formula; space group; system; theory; result
AgLa3O6; P2/m; (110) surface, 9.5 Å film; r²SCAN+D3(BJ)-ATM; calculated Eg 1.41 eV
NbZr4N5; R-3m; -; r²SCAN+SOC; average DOS within approximately ±0.4 eV of the Fermi level 0.333 states/eV per atom